Simulation summary

MnSnF$_6$ in P$\bar{1}$, #2 was studied in HSEsol (remark: doubtful), where its hole conductivity effective mass (directional harmonic mean) equals 2.187 m_e.